First-principles data

1. monoclinic SrLaFeSnO6 (Pc): DFT (r2SCAN) (remark: not the ground state) bulk modulus K 167 GPa
2. Sc2FeAl4Ga2 (I4/mmm), on the lattice of Sc2FeAl4Si2: hybrid DFT (HSE06) bulk modulus K 114 GPa
3. rhombohedral BaPdAgGa (R3m): DFT (r2SCAN) bulk modulus K 53 GPa
4. monoclinic FePt3Ni8 (P2/m): EAM (force field) bulk modulus K 205 GPa
5. tetragonal HgAl2O4 (P-42m): DFT (r2SCAN) bulk modulus K 112 GPa
6. tetragonal Zr4VC4 (I4/m): DFT-PBEsol bulk modulus K 196 GPa
7. trigonal LaCrN2 (P3_121): MACE-MPA-0 (machine-learned potential) bulk modulus K 141 GPa
8. ZrTaSi (I4/mmm): PET-OMAD-S (machine-learned potential) bulk modulus K 150 GPa
9. V6Al2C (Immm): SevenNet-0 (machine-learned potential) (remark: doubtful) bulk modulus K 203 GPa
10. Na2CuCl3 (I4/mmm): MACE-MPA-0 (machine-learned potential) bulk modulus K 25 GPa
11. LiHfPtGa (F-43m): MACE-MPA-0 (machine-learned potential) bulk modulus K 166 GPa
12. tetragonal Ta3NbMo4 (P4/mmm): PET-OMat-S (machine-learned potential) bulk modulus K 220 GPa
13. BaPbTe2 (P4/mmm): DFT-PBEsol bulk modulus K 37 GPa
14. cubic V (Pm-3n): DFT (r2SCAN) bulk modulus K 195 GPa [measured: V (Im-3m): bulk modulus 158 GPa]
15. cubic Pd7Ge (Fm-3m): GFN1-xTB (tight binding) bulk modulus K 137 GPa
16. tetragonal RuTi3Al4 (P4/mmm): DFT (r2SCAN) bulk modulus K 140 GPa
17. monoclinic TaNb2Mo8 (C2/m): DFT-PBEsol bulk modulus K 256 GPa
18. orthorhombic MnRu5Co6 (Cmmm): PET-OMat-S (machine-learned potential) bulk modulus K 170 GPa
19. tetragonal MnCo2Al3 (P4/mmm): DFT-PBEsol bulk modulus K 174 GPa
20. Al6As5Sb (P3m1): DFT (r2SCAN) bulk modulus K 71 GPa
21. monoclinic Cd5S2Se2Te (C2/m): PET-OMAD-S (machine-learned potential) bulk modulus K 62 GPa
22. orthorhombic SnSe2 (Pbca): DFT (r2SCAN) (remark: doubtful) bulk modulus K 40 GPa
23. orthorhombic BaAgNaSe2 (Cmme), fixed BaAgCuSe2 cell: DFT-PBEsol bulk modulus K 64 GPa
24. tetragonal Cs2Ba2AsSb (P4mm): DFT (r2SCAN) bulk modulus K 14 GPa
25. tetragonal Mg2TiCd (P4/mmm): SG4 bulk modulus K 66 GPa
26. tetragonal Au4Ag4Si (I4/mmm): MACE-MPA-0 (machine-learned potential) (remark: doubtful: it relaxed to a cell whose proportions differ from the given one's by over 8%) bulk modulus K 102 GPa
27. NbPt2Al3 (P4/mmm): PET-OMat-S (machine-learned potential) bulk modulus K 164 GPa
28. trigonal Co2AlSi2 (P-3m1): DFT-PBEsol bulk modulus K 193 GPa
29. monoclinic Y2Pt2Ga3 (C2/m): SevenNet-l3i5 (machine-learned potential) bulk modulus K 104 GPa
30. LuF3 (P63/m): PBEsol+U bulk modulus K 82 GPa
31. monoclinic MoRhCo (P2_1/m): MACE-MPA-0 (machine-learned potential) bulk modulus K 254 GPa
32. AlSCl (P21/m): PBEsol+D3 bulk modulus K 23 GPa